| compound | symmetry | method | result |
|---|---|---|---|
| Mg2RhGa3 | C2/c | DFT-r2SCAN | per-atom electron population of the occupied Rh(4d) states 8.6; Rh 4d-band center vs. EF (occupied states) -2.60 eV; per-atom electron population of the occupied Ga(4s) states 1.2; Ga 4s-band center vs. EF (occupied states) -6.43 eV; per-atom electron population of the occupied Ga(4p) states 2.4; Ga 4p-band center vs. EF (occupied states) -3.64 eV |
| Y₃Mg₃Ag₂ | P6̄2m | DFT-r2SCAN | hyperbolic window width 0.00 eV; average interband ε₂ between 800 and 2500 nm 35 |
| KCoAu₃(CN)₆ | P312 | DFT-r2SCAN | compression modulus 35 GPa |
| C₈H₄Cu₃N₇ | C2/c | r2SCAN+rVV10 shifted to the HSE06 gap | refractive index extrapolated to infinite wavelength 2.01; ε_inf 4.05; index of refraction n for 589 nm light 2.10; birefringence in the long-wavelength limit 0.329; birefringence at 589 nm 0.392; Abbe number Vd 14 |
| Cs₂HfIBr₅ | I4mm | r2SCAN shifted to the HSE06 gap + SOC | n(E ⊥ c) at 589 nm 1.96; refractive index along the c axis at 589 nm 2.00 |
| Ir₅In₂Sn₅ | I4mm | DFT-r2SCAN | avg. Bader vol. (Ir) 21.5 Å^3; avg. Bader vol. (In) 17.9 Å^3; avg. Bader vol. (Sn) 19.2 Å^3 |
| LiGdCl₄ | I4₁/a | DFT-r2SCAN | ratio of bulk to shear moduli (K/G) 3.28; longitudinal speed of sound 4.01 km/s; shear sound velocity 1.87 km/s; mean sound velocity vm 2.11 km/s; Debye temperature 220 K; κL,min 0.53 W m⁻¹ K⁻¹ |
| VW4Cr3 | P4/mmm | DFT-r2SCAN | DOS at the Fermi level 0.54 per eV per atom |
| Au₂TiAl | P4/mmm | DFT-r2SCAN | avg. Bader vol. (Au) 24.0 Å^3; avg. Bader vol. (Ti) 11.0 Å^3; avg. Bader vol. (Al) 6.9 Å^3 |
| V₄WMo₅ | P4/mmm | DFT-r2SCAN | partial DOS of V 3d states at EF per eV and V atom 0.53; partial DOS of W 5d states at EF per eV and W atom 0.26; partial DOS of Mo 4d states at EF per eV and Mo atom 0.40 |
| Ba₄Rh₃C₅ | C2/m | DFT-r2SCAN | per-atom electron population of the occupied Ba(5p) states 6.0; Ba 5p-band center vs. EF (occupied states) -13.86 eV; per-atom electron population of the occupied Rh(4d) states 8.4; Rh 4d-band center vs. EF (occupied states) -2.25 eV; per-atom electron population of the occupied C(2p) states 3.4; C 2p-band center vs. EF (occupied states) -4.46 eV |
| Mn6Zn2CN | P4/mmm | DFT-r2SCAN | average interband ε₂ between 800 and 2500 nm 24 |